Simulation summary

[DFT (r2SCAN)] Ta at the Σ3 symmetric tilt boundary with (112) boundary plane and [1-10] tilt axis in fcc Cu, one solute atom per 0.63 nm² (remark: this method missed its lab check): segregation energy from a substitutional site in bulk Cu (negative if bound) (most stable site) = -0.29 eV